DFT results

HfV3Si4Ge4 (space group C222) was studied in DFT-PBEsol, where its density ρ equals 7.170 g/cm³, its mean nearest-neighbor separation equals 2.525 Å, its a equals 8.307 Å, its unit cell dimension b equals 8.568 Å, its unit-cell edge length c equals 4.778 Å and its avg. distance from V to its 10 NNs equals 2.667 Å.
monoclinic titanium chromium molybdenum nitride (Ti<sub>4</sub>CrMoN<sub>6</sub>) (space group C2/m) was studied in DFT-PBEsol, where its density ρ equals 6.343 g/cm³, its mean nearest-neighbor separation equals 2.069 Å, its a equals 5.143 Å, its unit cell dimension b equals 8.912 Å, its unit-cell edge length c equals 5.138 Å and its interaxial angle β in the conventional cell equals 109.7 degrees.